Calculated properties

compound, space group, system, method, remark, result
"H-Ge(100) surface (2×1, 1 H on each dimer atom)", -, "etch step (*Ge)2(*GeH)GeF + HF(g) → (*Ge)2GeF2 + *GeH2 (HF breaking the Ge-Ge dimer bond), computational cell spanning 1.28 nm² in the surface plane", r2SCAN+rVV10, -, zero-point correction to the activation barrier (from the adsorbed state) -0.08 eV; zero-point correction to the transition-state energy (relative to the separated reactants) 0.00 eV; zero-point correction to the adsorption energy before reaction 0.07 eV; zero-point correction to the reaction energy (from the separated reactants to the product) 0.01 eV
molecular O2 interstitial defect in amorphous GaZnO (Ga/Zn = 1/1), -, "at the edge of a void, where it stays an S = 1 O2 molecule at net charge 0, one O with no metal neighbor and the other attached to Zn at 2.39 Å", HISS, "a learned potential made the glass; not checked against measurements, and a related check on crystals missed; one site in one model", transition level below conduction band (0/-2) 1.28 eV; transition level below conduction band (0/-1) 1.64 eV; transition level below conduction band (-1/-2) 0.93 eV
SiMe3F adsorbed on α-cristobalite SiO2(101) with 4.9 single silanols per nm², -, "coverage 0.61 per nm², intact", RPBE-D3//r2SCAN+rVV10, the same calculation in r2SCAN+rVV10 missed its lab check, adsorption energy (negative if bound) -0.49 eV
"SiH4 adsorbed on AlN(10-10), with one F on each top Al and one H on each top N", -, "undissociated, 1.08 molecules/nm²", rev-vdW-DF2//r2SCAN+rVV10, not checked against measurements, adsorption energy (negative if bound) -0.27 eV
Pb on W's site in free-standing monolayer 2H-WS2, -, -, r2SCAN+rVV10, such values missed their lab check, transition level above valence band (-1/-2) 1.99 eV; transition level below conduction band (-1/-2) -0.01 eV; transition level relative to the vacuum level (-1/-2) -3.96 eV
gaseous AlFBr2, -, -, rev-vdW-DF2//r2SCAN+rVV10, only r2SCAN+rVV10 has a lab check's verdict, "dimerisation energy (per dimer, negative if bound) -1.73 eV"
gas-phase dissociative electron attachment e⁻ + HfCp2(OH) → HfCp2⁻ + OH, -, -, B2GP-PLYP-D3(BJ)//ωB97X-D3(BJ), not checked against measurements, thermochemical threshold energy at 0 K 5.37 eV
bare Ru(0001), -, "reaction HfCp(NMe2)3 → C11H22HfN3* + H* (by C-H scission; HfCp(NMe2)3 = (cyclopentadienyl)tris(dimethylamido)hafnium) at a full inhibitor layer of 2,2,6,6-tetramethyl-3,5-heptanedione (enol) (bound by Hthd → C11H19O2* + ½ H2; 1.9 per nm²), 1.57 nm² cell", r2SCAN+rVV10, -, reacting C-H distance at the transition state 1.77 Å; reacting H-Ru distance at the transition state 1.84 Å; reacting C-Ru distance at the transition state 3.53 Å
the reaction Nb(N(CH3)2)* + H* → Nb* + HN(CH3)2* on Si-terminated NbSi2(10-12), -, -, r2SCAN+rVV10//rev-vdW-DF2, this method puts whole depositions too far uphill; the surface itself rearranges, reaction energy (each species adsorbed separately) 0.66 eV
amorphous InGaZnO4 of low density (5.24 g/cm³), -, "O atom (bonded to 2 In and 1 Ga; 3.05 Å from the defect) at an O vacancy holding one H (charge +1; as H on metal; the missing O was bonded to 1 In, 1 Ga and 1 Zn; nearest metals In at 2.1 Å, Zn at 2.4 Å, Ga at 3.3 Å, In at 3.5 Å and Zn at 3.7 Å)", LAK on r2SCAN geometries, such values missed their lab check; a learned potential made the glass; includes a lasting rearrangement of the glass, quadrupole coupling C_Q of ¹⁷O 4.83 MHz
"In-Ga-Zn oxide (amorphous, 3:1:1 metal atomic ratio)", -, "In atom (bonded to 6 O at 2.10 to 2.28 Å), defect-free, melt-quenched sample 3", HSE06 on r2SCAN geometries, "such values missed their lab check, which had only other elements; a learned potential made the glass", quadrupole coupling C_Q of ¹¹⁵In -222 MHz
polar orthorhombic (Pca21) ZrO2 with Sr on 6.25% of the cation sites and compensating vacancies on 3.12% of the O sites, -, "(001) film at 0% biaxial strain, one quasi-random Zr30Sr2O62 cell, single domain, axis 1 the long one and 3 along the polarization as counted from fluorite", PBEsol, not checked against measurements, piezoelectric constant e33 -1.45 C/m²; piezoelectric constant e31 -1.11 C/m²; piezoelectric constant e32 -1.95 C/m²; piezoelectric constant e15 -0.29 C/m²; piezoelectric constant e24 0.61 C/m²
CH3O on Mo(110) in the presence of preadsorbed Cp (2.3 × 10¹⁴ cm⁻²), -, 1.75 nm² of surface per periodic cell, RPBE//rev-vdW-DF2, the same calculation in rev-vdW-DF2 missed its lab check on clean surfaces, "formation energy (against CH4(g), H2O(g) and H2(g)) 0.68 eV"
"In-Ga-Zn oxide (amorphous, 4:2:3 metal atomic ratio)", -, "Zn atom (bonded to 4 O at 1.93 to 2.05 Å), defect-free, melt-quenched sample 1", r2SCAN, such values missed their lab check; a learned potential made the glass, quadrupole coupling C_Q of ⁶⁷Zn -17.5 MHz; field-gradient asymmetry η 0.66
a single Ru adatom on Cu(100) with Ir in a quarter of its top layer, -, -, r2SCAN+rVV10, "the adatom is metastable, as it's lower once it enters or rearranges the surface; the added element's arrangement is assumed", energy change on exchange with a surface atom -0.553 eV
PtAl, P213, Pt on Al's site paired with one Al vacancy, r2SCAN, this method missed its lab check on diffusion in compounds, effective formation energy (stoichiometric crystal at 300 °C) 2.87 eV
wurtzite-structure GaN containing 33.3 at.% calcium and 16.7 at.% niobium relative to total cations, -, "stress-free, Ga24Ca16Nb8N48 SQS supercell, one configuration, monodomain", r2SCAN+rVV10, "this method missed its lab check; uncertain, as one strain is very soft; functionals disagree widely", piezoelectric constant d33 24.5 pm/V
the reaction CH3O* → CH3* + O* on Si-terminated ZrSi2(021) (axes c < a < b), -, -, harmonic transition-state theory on rev-vdW-DF2, this method missed its lab check on barriers, "log10 of the forward rate constant in s⁻¹ (200 °C) -2.5; log10 of the forward rate constant in s⁻¹ (300 °C) 0.3; log10 of the forward rate constant in s⁻¹ (400 °C) 2.2; log10 of the backward rate constant in s⁻¹ (300 °C, per site at unit coverages) -11.8"
ion-pair production in the gas phase (e + RuO2I2 → RuOI2⁺ + O⁻ + e), -, -, PBE0-D3(BJ)//ωB97X-D3(BJ), not checked against measurements, thermochemical threshold energy at 0 K 11.38 eV
beta-LiSn, I41/amd, geometry optimized at the r²SCAN level, LAK + Boltzmann transport with a constant mean free path, the same calculation in r2SCAN missed its lab check, apparent carrier density from the size of the mean Hall coefficient at 295 K 1.42 ×10²² cm⁻³; Hall mobility at 295 K per nm of mean free path 2.24 cm²/(V s)
bare Ag(111) substrate, -, "ordered monolayer of the carboxylic acid C9H18O2 (R-COOH → RCOO* + ½ H2, R = octyl), 4.63 × 10¹⁴ molecules/cm², 1 per cell", BEEF-vdW on rev-vdW-DF2 geometries, not checked against measurements, "reaction energy per molecule (from the uncoated surface and the gas, negative if favourable) -0.48 eV; work function of the uncoated surface 4.65 eV"
"H2O/hydroxylated m-HfO2(-111), OH density 2.3 nm⁻² terminal and 2.3 nm⁻² bridging", -, "undissociated, 0.76 molecules/nm²", rev-vdW-DF2//r2SCAN+rVV10, not checked against measurements, adsorption energy (negative if bound) -1.23 eV
the gas-phase dissociation FeCp⁻ → Fe + Cp⁻, -, -, ωB97M-V//ωB97X-D3(BJ), "not checked against measurements; unsure, as CCSD(T) disagrees", dissociation energy at 0 K 1.42 eV
gas-phase ion-pair formation e⁻ + ZnEtCl → ZnEt⁺ + Cl⁻ + e⁻, -, -, ωB97M-V//ωB97X-D3(BJ), not checked against measurements, thermochemical threshold energy at 0 K 8.05 eV
4H-carborundum, P63mc, "point defect Mg_Si, 4H, Si(k) site, q = -2, defect concentration 1×10²⁰ cm⁻³, free-carrier scattering neglected", r2SCAN + T-matrix and Boltzmann transport, this method missed its lab check on dopants that give free carriers, mean phonon-defect scattering rate from the mass change alone (2 THz) 0.0013 ns⁻¹; mean phonon-defect scattering rate from the mass change alone (3 THz) 0.0067 ns⁻¹; mean phonon-defect scattering rate from the mass change alone (4 THz) 0.022 ns⁻¹; mean phonon-defect scattering rate from the mass change alone (6 THz) 0.13 ns⁻¹; mean phonon-defect scattering rate from the mass change alone (8 THz) 0.74 ns⁻¹; mean phonon-defect scattering rate from the mass change alone (12 THz) 4.2 ns⁻¹
monoclinic zirconium(IV) oxide, P21/c, "point defect Ge_Zr, μ_tot(q = -1) = 1 μB, μ_tot(q = -2) = 0 μB", DD-r2SCAN, one charge is never the lowest (negative U); such values missed their lab check, vertical emission energy if radiative (electron capture at charge -1) 0.86 eV; vertical photoionization energy (electron release from charge -2) 3.21 eV
AlH(CH3)2* + ScCl3* -> AlH(CH3)2Cl* + ScCl2* on Al/Sc-terminated Al3Sc (111), -, -, RPBE//rev-vdW-DF2, the saddle has no imaginary mode on a rigid slab, activation barrier from the separately adsorbed reactants 1.11 eV
"TiO2:Dy (rutile, 2 Dy_Ti + 1 V_O in 8 f.u.)", -, "Imm2 symmetry, lowest in energy of the configurations tested, relaxed at zero stress, axes as in ideal rutile (a ≤ b)", r2SCAN+rVV10, this method missed its lab check; undoped rutile TiO2 comes out much too soft, soft-mode frequency along a 70 cm-1; soft-mode frequency along b 70 cm-1; soft-mode frequency along c 113 cm-1; soft-mode share of the ionic permittivity along a 0.12; soft-mode share of the ionic permittivity along b 0.12; soft-mode share of the ionic permittivity along c 0.28
"threefold-coordinated As with a dangling bond, bonded to one As, one Ga and one In, near the interface of Al2O3 on the As-terminated In0.5Ga0.5As(001) surface", -, "1.4 Å into the In0.5Ga0.5As from interface 2, the lower As-terminated (001) face of In0.5Ga0.5As against Al2O3, total charge -1, reaction: As-H + H in a bond of the channel → bare As + H2", HSE06, one path at one site in one model; the bonds that change differ from those named; not checked against measurements, forward barrier 1.36 eV; reverse barrier 1.27 eV; reaction energy (final less initial state) 0.09 eV
gas-phase reaction MoOF4 + Si(NH2)(OSiH3)3 → Mo(OSi(OSiH3)3)(NH2)F4, -, second reactant: a molecular model of an amino group on oxide; surface modeled: silicon oxynitride, PBE0-D3(BJ)//ωB97X-D3(BJ), not checked against measurements, reaction enthalpy at 298 K -18.9 kJ/mol
diamond cubic Si, Fd-3m, "Sb on Si's site next to interstitial C, charge 0, spin 1/2, about Cs symmetry, nucleus: Si with 1 C at 1.80 Å and 3 Si at 2.33 to 2.41 Å, 3.08 Å from the atom with the most spin", PBEsol on HSE06 geometries, -, net spin on the atom (in its Voronoi cell) 0.015 electrons
dissociation of an isolated C2H5I molecule into CH3CHI and H⁻ upon capture of a free electron, -, parent molecule: iodoethane, PBE0-D3(BJ)//ωB97X-D3(BJ), not checked against measurements, thermochemical threshold energy at 0 K 3.42 eV